{"formula": "4H-SiC", "sg": "P6₃mc", "case": "defect pair of antisite C on the Si sublattice and a Cl dopant on a C site (C_Si–Cl_C), on the hexagonal site of C and the quasi-cubic site of Si, net spin 0 μB at charge +3 and 1 μB at charge +2, in a metastable form at charge +2", "xc": "HSE", "remark": "such values missed their lab check", "Franck–Condon energy EFC in final charge state +3, from the ground-state geometry of initial charge state +2 [eV]": 0.39, "Huang–Rhys factor in charge state +3, starting from the geometry of charge state +2": 4.7, "effective phonon frequency ħΩ for charge state +3 in the +3/+2 configuration coordinate diagram [meV]": 76, "Franck–Condon energy EFC in final charge state +2, from the ground-state geometry of initial charge state +3 [eV]": 0.36, "Huang–Rhys factor in charge state +2, starting from the geometry of charge state +3": 4.5, "effective phonon frequency ħΩ for charge state +2 in the +3/+2 configuration coordinate diagram [meV]": 72}
{"formula": "beta-Ga2O3", "sg": "C2/m", "case": "Br on O's site, on the O site with 3 Ga neighbours at a mean 1.91 Å, net spin 0 μB at charge +3 and 1 μB at charge +2", "xc": "HSE", "remark": "one charge is never the lowest (negative U); from an extrapolated curve; such values missed their lab check", "Franck–Condon energy EFC in final charge state +3, from the ground-state geometry of initial charge state +2 [eV]": 2.17, "Huang–Rhys factor in charge state +3, starting from the geometry of charge state +2": 49}
{"formula": "c-Si", "case": "defect pair of an As substitutional and a Ni interstitial (As_Si–Niᵢ), net spin 0 μB at charge +1 and 1 μB at charge 0", "xc": "HISS", "remark": "the pair isn't bound at some charges; depends on the cell's size; such values missed their lab check", "Franck–Condon energy EFC in final charge state +1, from the ground-state geometry of initial charge state 0 [eV]": 0.01, "Huang–Rhys factor in charge state +1, starting from the geometry of charge state 0": 0.53, "effective phonon frequency ħΩ for charge state +1 in the +1/0 configuration coordinate diagram [meV]": 20, "Franck–Condon energy EFC in final charge state 0, from the ground-state geometry of initial charge state +1 [eV]": 0.01, "Huang–Rhys factor in charge state 0, starting from the geometry of charge state +1": 0.51, "effective phonon frequency ħΩ for charge state 0 in the +1/0 configuration coordinate diagram [meV]": 19}
{"formula": "α-quartz SiO₂", "case": "defect pair of a B dopant on a Si site and a Cu interstitial (B_Si–Cuᵢ), net spin 1 μB at charge -1 and 0 μB at charge -2, in a metastable form at charge -2", "xc": "DD-r²SCAN", "remark": "one charge is never the lowest (negative U); such values missed their lab check", "Franck–Condon energy EFC in final charge state -1, from the ground-state geometry of initial charge state -2 [eV]": 1.60, "Huang–Rhys factor in charge state -1, starting from the geometry of charge state -2": 37, "effective phonon frequency ħΩ for charge state -1 in the -1/-2 configuration coordinate diagram [meV]": 36, "Franck–Condon energy EFC in final charge state -2, from the ground-state geometry of initial charge state -1 [eV]": 1.73, "Huang–Rhys factor in charge state -2, starting from the geometry of charge state -1": 37, "effective phonon frequency ħΩ for charge state -2 in the -1/-2 configuration coordinate diagram [meV]": 40}